Calculated properties

A C atom (in C5H10O2; bonded to 3 H and C; one of 3 alike) of reacted tBuCOOH (turned into C6H13O2 (with CH3 from the slab, on Si)) on CH3-terminated amorphous SiO2 (4.1 Si-CH3 nm⁻²) (coverage 0.69 per nm²) was studied in r2SCAN on r2SCAN+rVV10 geometries (remark: one small patch, and a learned potential made the glass; other products may be lower), where its ground-state QTAIM charge of C equals -0.01 e, its Bader charge of C with the core hole (hole charge included) equals -1.12 e, its Bader electron gain ΔN of the adsorbate in response to core ionization (overestimates the transferred charge) equals 0.14 and its spread of the C 1s initial-state shifts across like atoms (highest minus lowest) equals 0.07 eV.